Computed values

| Formula | Symmetry | Case | Method | Remark | Result | lab value |
|---|---|---|---|---|---|---|
| tetragonal Pt2AgGa2 | P4/mbm, No. 127 | (100) slab, 7.4 Å thick | optB88-vdW | - | electron work function 5.1 eV | - |
| tetragonal RhCo | I41/amd, No. 141 | - | DFT-PBEsol | doubtful | magnetic moment per atom 0.8 μB/atom | - |
| MnIr2Ni6 | P-1 | (001) surface, 16.2 Å film | DFT-r2SCAN | not the ground state | surface energy γ 2.5 J/m² | - |
| monoclinic NaZr2TiF11 | C2/m, No. 12 | neutral O(i), 30-atom simulation cell | PBEsol+DMFT | - | largest long-lived d-shell local moment in the paramagnetic state 0.997 μB; largest instantaneous d-shell magnetic moment 1.307 μB | - |
| orthorhombic ordered Cd0.25Zn0.75Te | Pmm2, No. 25 | neutral V(Te) (next to 2 Cd and 2 Zn), 32-atom host supercell, chemical potentials taken from the elemental phases | WC | - | defect formation energy 2.4 eV | - |
| rhombohedral Y8PTe4Se3 | R-3m, No. 166 | neutral V(Y) (next to 3 Se and 3 Te), 32-atom host supercell, chemical potentials taken from the elemental phases | r2SCAN+SOC | doubtful: it includes the strain energy of another functional's geometry | defect formation energy 0.8 eV | - |
| tetragonal Sr8PtBi5 | I-4, No. 82 | neutral Pt(Bi) (site 1 of 2), 28-atom host supercell, chemical potentials taken from the elemental phases | OFR2 | doubtful: it includes the strain energy of another functional's geometry | defect formation energy 0.9 eV | - |
| CeHg | Pm-3m | - | DFT (LDA) | - | magnetic moment per atom 0.6 μB/atom | - |
| wolframite-type nickel tungstate | - | Au(Ni), on 1 of 4 sublattice sites | r2SCAN+rVV10 | not the ground state | substitutional energy 4.4 eV | - |
| layered LiRhO2 | - | (11-20) slab, 7.6 Å thick | DFT-r2SCAN | - | ⟨d_NN⟩ 2.011 Å; separation of the film's two opposite outermost atomic planes 6.085 Å; shortest nearest-neighbor distance 1.963 Å | - |
| orthorhombic calcium orthostannate | Pbam, No. 55 | (100) slab, 8.6 Å thick | DFT-PBEsol | - | theoretical energy gap 1.8 eV | bulk Ca2SnO4 (Pbam): band gap = 5.05 eV |
| rhombohedral aluminum sulfide | R-3, No. 148 | neutral V(Al) (site 2 of 3), 70-atom cell, Al-rich growth conditions | DFT-HSE06 | doubtful: it includes the strain energy of another functional's geometry | defect formation energy 7.8 eV | - |